According to r²SCAN molecular dynamics, one impact of a neutral 25 eV Ar atom on bare Si(111), with adatoms and rest atoms (2×2) (incident along the normal, on a line that passes 1.28 Å from Si 1.3 Å below the top and 1.35 Å from Si 1.8 Å below the top, slab at 0 K, depths below the host's highest atom, negative above it) (remark: one trajectory, not a mean) has a projectile depth at 34.5 fs of 0.91 Å, a projectile depth at 45 fs of 1.44 Å, a projectile depth at 87.2 fs of 3.06 Å, a projectile depth at 165.2 fs of 2.11 Å, a projectile depth at 237.2 fs of -0.06 Å and a projectile depth at 288.2 fs of -1.96 Å.